First-principles data

interstitial Cu at the Σ13 (510)[001] symmetric tilt grain boundary in rock-salt TiN, solute concentration at the boundary of 1 atom/0.91 nm² / PBEsol (remark: not checked against measurements) / segregation energy from an interstitial site in bulk TiN (negative if bound) (most stable site) -7.29 eV